Crystal  Symmetry  System  Functional  Remark  Pairwise interaction energy ΔE_int (positive = repulsive) [eV]
triclinic Mg4 N11 P1 Sc4 Sn4  P1  middle one of the dopant pairs  PBEsol  doubtful: the reference from which the result counts may be unsound  -0.223
Zr9Mo3PdRh5  P-31m  middle pair  PET-OMat-S (machine-learned potential)  -  0.047
monoclinic P1 Te14 Zr3  Cm  middle one of the dopant pairs  HSE06+D3(BJ)  doubtful: it includes the strain energy of another functional's geometry  -0.095
Ba4CuPt7  C2221  middle pair  PET-OMAD-S (machine-learned potential)  -  0.034
In8BiAs9  P1  close pair  HSE06  doubtful: it includes the strain energy of another functional's geometry  -0.009
triclinic Al13 Ge2 P10 Sb5  P1  middle one of the dopant pairs  r2SCAN  -  -0.239
monoclinic S6 Sb1 Ta3 Te5 W3  Cm  large pair separation  PET-OMat-S (machine-learned potential)  doubtful: it includes the strain energy of another functional's geometry  -0.127
orthorhombic Ag2 Al9 Fe1 Ti4  Cmmm  middle one of the dopant pairs  PBEsol  doubtful  0.132
triclinic In2 K4 O7 P1 Sc2  P1  middle one of the dopant pairs  LDA  doubtful: it includes the strain energy of another functional's geometry  -2.940
monoclinic Bi2 Cd9 Mg6 Se13  Cm  large pair separation  PBEsol+D3(BJ)  doubtful: it includes the strain energy of another functional's geometry  0.005
triclinic Cu4 K2 Nb2 Se7 Te1  P1  dopants on nearby sites  HSEsol  doubtful: it includes the strain energy of another functional's geometry  -0.036
triclinic Au1 P7 Zn4  P1  dopants on nearby sites  PET-OMat-S (machine-learned potential)  -  -0.347